Crystal, System, Method, Remark, "Zr 3d5/2 core ionization energy (relative to the vacuum level of the surface with no adsorbate, calibrated using one experimental peak) [eV]"
hydroxylated m-ZrO2(-111) slab with 4.5 bridge-bonded OH per nm² of surface, "Zr atom (in C5H6OZr; bonded to O and 5 C, and to 3 O of the surface) of the adsorbed product of the step (O)2Zr(C5H5)(NMe2)* + H2O → (O)2Zr(C5H5)(OH)* + HNMe2 (earlier: ZrCp(NMe2)3 binds at O-H and loses NMe2 as HNMe2, then the grafted group loses NMe2 as HNMe2 to another O-H), surface coverage 0.75 nm⁻²", PBEsol ΔSCF on r²SCAN+rVV10 geometries, "its lab check passed, but had no case like this; its calibration, in a metal, may not carry over; the product may have lower forms; less sure for a transition metal in a compound", 185.58
(0001)-oriented crystalline SiO2 (α-quartz) with 9.7 geminal surface hydroxyls per nm², "Zr atom (bonded to 4 Cl, and to 2 O of the surface) of intact adsorbed ZrCl4, surface coverage 0.70 nm⁻²", PBEsol ΔSCF on r²SCAN+rVV10 geometries, "its lab check passed, but had no case like this; its calibration, in a metal, may not carry over; less sure for a transition metal in a compound", 187.62